DFT results

At the PET-OMat-S (machine-learned potential) level, Lu2Ru3Fe3Si4 [P2/m, #10] shows a G_Hill of 86.65 GPa and a polycrystalline Young's modulus (Hill) of 220.2 GPa. At the GFN1-xTB (tight binding) level, face-centered cubic rhodium metal shows a G_Hill of 87.73 GPa, a polycrystalline Young's modulus (Hill) of 228.7 GPa, a single-crystal elastic constant C11 of 300.4 GPa, a single-crystal elastic constant C12 of 141.0 GPa, a single-crystal elastic constant C44 of 93.53 GPa and a Poisson's ratio from the Hill-averaged bulk and shear moduli of 0.304. Experiment gives Rh (Fm-3m) a shear modulus of 149.19 GPa (298 K, average of experimental values), a Young's modulus of 378 GPa (fcc, 293 K, dynamic), a C11 of 413 GPa (fcc, 300 K), a C12 of 194 GPa (fcc, 300 K), a C44 of 184 GPa (single crystal) and a Poisson's ratio of 0.26 (fcc, 293 K). According to PET-MAD-S 1.6+D3(BJ) (machine-learned potential), ZnO (zinc(II) oxide) [F-43m, #216] has a G_Hill of 38.32 GPa, a polycrystalline Young's modulus (Hill) of 105.9 GPa, a single-crystal elastic constant C11 of 172.3 GPa, a single-crystal elastic constant C12 of 138.8 GPa and a single-crystal elastic constant C44 of 65.96 GPa. Experimentally, ZnO (P63mc) has a shear modulus of 44.2 GPa and a Young's modulus of 119 GPa (ceramic, 298 K, 0.5% porosity). According to DFT-PBEsol, MgHgSeTe [P3m1, #156] has a G_Hill of 12.03 GPa, a polycrystalline Young's modulus (Hill) of 33.01 GPa, a single-crystal elastic constant C11 of 59.01 GPa, a single-crystal elastic constant C12 of 36.38 GPa, a single-crystal elastic constant C13 of 30.93 GPa and a single-crystal elastic constant C33 of 71.28 GPa.